crystal  space group  case  functional  remark  result
4H-SiC  -  complex of a C self-interstitial and a C self-interstitial, 4H polytype, charge +1, spin 1/2, about Cs symmetry, nucleus: C with 4 Si at 1.80 to 1.90 Å, 2.8 Å from the atom with the most spin, mean of 2 alike  PBEsol on HSE06 geometries  -  A_iso(¹³C) 15.6 MHz; dipolar part of the ¹³C hyperfine interaction, (A∥ − A_iso)/2 6.54 MHz; Voronoi atomic spin population ρ 0.060 electrons
C  Fd-3m  B on C's site next to a vacancy of C, charge 0, spin 1/2, about Cs symmetry, nucleus: C with 4 C at 1.51 to 1.56 Å, 1.51 Å from the atom with the most spin, mean of 2 alike  HSE06 hybrid DFT  may be spin-contaminated  A_iso(¹³C) -15.1 MHz; dipolar part of the ¹³C hyperfine interaction, (A∥ − A_iso)/2 1.47 MHz; Voronoi atomic spin population ρ 0.000 electrons; s-orbital spin population in the atom's PAW sphere -0.002 electrons; p-orbital spin population in the atom's PAW sphere -0.008 electrons